[r2SCAN+rVV10] monoclinic Rb2Pb2Te2S (C2/m, No. 12): formation energy = -0.79 eV atom⁻¹
[r2SCAN meta-GGA] europium chlorapatite (Eu5(PO4)3Cl): formation energy = -3.09 eV atom⁻¹